Formula; Space group; Case; Functional; Result
α-NbPd3; -; silicon incorporated on the palladium sublattice (site 1 of 2), 6.67% Si substitution; OFR2; density of states within about 0.4 eV of the Fermi level 0.564 states/eV per atom
LuFeNO; P4/mmm, No. 123; (110) face, film 9.2 angstroms in thickness; hybrid DFT (HSE06); magnetic moment 1.00 μB per atom